We ran HSE06 on a Sr atom occupying a Hf lattice site complexed with a N atom occupying an O lattice site in monoclinic HfO$_2$ (No. 14) (charge +2, spin 1/2, on the O site with 3 Hf at a mean 2.08 Å, about C1 symmetry, nucleus: O with 1 N at 1.34 Å, 2 Hf at 2.14 to 2.36 Å and 1 Sr at 2.37 Å, 1.34 Å from the atom with the most spin) and found that its isotropic ¹⁷O hyperfine coupling a is -14.6 MHz, its axial ¹⁷O hyperfine coupling b (A∥ = a + 2b) is -25.6 MHz, its quadrupole coupling eQVzz/h of ¹⁷O is -11.9 MHz, its field-gradient asymmetry η is 0.43, its net spin on the atom (in its Voronoi cell) is 0.138 electrons and its net s spin on the atom (in its PAW sphere) is 0.002 electrons.

When Zn on Al's site next to interstitial H in α-Al2O3 (R-3c) (charge -1, spin 1/2, about C3 symmetry, nucleus: O with 4 Al at 1.82 to 2.03 Å, 4.27 Å from the atom with the most spin, mean of 3 alike) is calculated with HSE06 (remark: this charge is never the stable one), the isotropic ¹⁷O hyperfine coupling a is -2.07 MHz, the axial ¹⁷O hyperfine coupling b (A∥ = a + 2b) is -0.45 MHz, the quadrupole coupling eQVzz/h of ¹⁷O is 2.21 MHz, the field-gradient asymmetry η is 0.84, the net spin on the atom (in its Voronoi cell) is 0.002 electrons and the net p spin on the atom (in its PAW sphere) is 0.002 electrons.